Simulation summary

(11-20) CaCdZnSb2 surface in P3m1, 6.8 Å thin film | PBEsol | surface energy γ: 0.55 J/m^2
calcium pernitride (CaN2) in I4/mmm, carbon incorporated on the nitrogen sublattice, 1 of 16 replaced | LDA | DOS near E_F (about ±0.4 eV): 0.434 states/eV per atom
(010) MnCoP surface in Pnma, 6.8 Å thin film | PW91 | work function Φ: 4.59 eV
SnGe2Si3N8 in C2 | r2SCAN+D3(BJ) | calculated largest eigenvalue gap in the neighborhood of the Fermi level: 2.830 eV | calculated energy gap between occupied and unoccupied states: 2.830 eV
MnP-type NiSi in Pnma | LDA | calculated VBM–CBM gap: 0.00 eV [measured: band gap = 0 eV (metallic, no gap)]
Al6As2PSb3 in Cm | PET-MAD-S 1.6+D3(BJ) (machine-learned potential) | volume per atom: 25.3 Å3/atom
(010) β-platinous iodide surface, 17.0 Å thin film | RPBE | ionization energy: 5.39 eV
In3AlGa2P3As3 in Cm | PBEsol | volumetric mass density: 4.773 g/cc | average nearest-neighbor distance ⟨d_NN⟩: 2.468 Å | a-axis length: 7.047 Å | cell parameter along the b axis: 12.21 Å | unit-cell parameter c: 7.101 Å | ∠(a, c) of the conventional cell: 109.3 deg
MoSeTe in P63mc, neutral Se interstitial, 24-atom cell | LDA | calculated energy gap between occupied and unoccupied states: 0.000 eV
(010) TiNbAl6 surface in C2/m, 7.7 Å thin film | r²SCAN | work function Φ: 4.41 eV
ZrSnS2Se2 in P2/m, isolated sheet, 1L | rVV10 | work function Φ: 6.00 eV
(010) SnGeN2 surface in Ima2, 7.7 Å thin film | r²SCAN (remark: doubtful: it includes the strain energy of another functional's geometry) | surface energy γ: 1.18 J/m^2
In3GaP4 in Amm2 | PBEsol | a-axis length: 4.078 Å | cell parameter along the b axis: 8.162 Å | unit-cell parameter c: 11.55 Å
SnGeSeTe in R3m, (010) surface, 8.4 Å film | HSE06 | ionization energy: 4.86 eV
MgZn2O3 in P3m1, (11-20) surface, 6.5 Å film | PBE | ionization energy: 5.71 eV
Ti4Co3IrSb4 in P-43m | PBEsol | electron effective mass m*: 1.76 m0
GeSi5N8 in I-4, Sb substituting for Si (site 2 of 2), 1 in 10 | RPBE (remark: doubtful: the moment doesn't fit the electron count, so bands are partly filled on this k-mesh) | net magnetic moment of the simulation cell (spin only): 0.796 μ_B | highest spin magnetic moment among all atomic sites: 0.149 μ_B
GaInAsSb in R3m, neutral arsenic-site vacancy, supercell of 28 atoms | PBE | average outward breathing displacement of the defect's nearest neighbours: -0.225 Å | max. displacement of host atoms: 0.473 Å
HfWO5 in Pm, F substituting for O (site 5 of 5), 1 in 20 | PBEsol | DOS near E_F (about ±0.4 eV): 0.061 states/eV per atom
Na2ZnS2 in Ibam | SCAN (remark: doubtful: it includes the strain energy of another functional's geometry) | formation energy: -1.17 eV/atom
Al3InPAs3 in Amm2 | PW91 | formation energy: -0.47 eV/atom
PbSnO2 in Pmm2, isolated sheet, 2L | rVV10 | calculated VBM–CBM gap: 1.15 eV
Ge3Si3N8 in C2, neutral nitrogen-site vacancy (site 4 of 4), supercell of 28 atoms | LDA (remark: doubtful: the moment doesn't fit the electron count, so bands are partly filled on this k-mesh) | net magnetic moment of the simulation cell (spin only): 0.556 μ_B | highest spin magnetic moment among all atomic sites: 0.171 μ_B
(010) GeSi2N4 surface in P21/m, 7.4 Å thin film | LDA | CBM depth below vacuum: 5.11 eV
BaZnOSe in Pm | r²SCAN | formation energy: -1.87 eV/atom
W2S3Se in Pm | rev-vdW-DF2 | calculated VBM–CBM gap: 0.89 eV
(010) V2NbTa2C5 surface in Immm, 4.4 Å thin film | PBE | average nearest-neighbor distance ⟨d_NN⟩: 2.090 Å | film thickness measured between the outermost atomic centers: 2.583 Å | shortest interatomic distance d_min: 2.066 Å
(110) TiNbC2 surface in P4/mmm, 6.6 Å thin film | PBEsol | DOS near E_F (about ±0.2 eV): 0.259 states/eV per atom
(10-10) wurtzite cadmium monoxide surface in P63mc, 6.2 Å thin film | LDA | surface energy γ: 0.90 J/m^2 [measured: CdO (Fm-3m): mean surface energy = 0.5 J/m² (rough surface enthalpy from heat of dissolution of powder, heat of solution calorimetry)]
SnGe in P63mc | rev-vdW-DF2 | volume per atom: 30.3 Å3/atom
(100) ScIn2N3 surface in Cmc21, 16.0 Å thin film | r²SCAN | CBM depth below vacuum: 4.08 eV
YSc2In2N5 in Cm, oxygen incorporated on the nitrogen sublattice (next to 3 In and 3 Sc), 1 of 15 replaced | PBE | a-axis length: 10.93 Å | cell parameter along the b axis: 3.307 Å | unit-cell parameter c: 8.085 Å | mean dopant–neighbour distance over the 6 closest atoms: 2.380 Å | volume change per atom: 0.072 %